Computed values

r2SCAN+SOC run on B2 CoFe finished: calculated energy band gap = 0.0 eV [experiment: CoFe (phase not stated): band gap 0 eV (metallic, no gap)]
r²SCAN run on InAlGaP3 (Cc, monoclinic) finished: enthalpy of formation = -0.5 eV/atom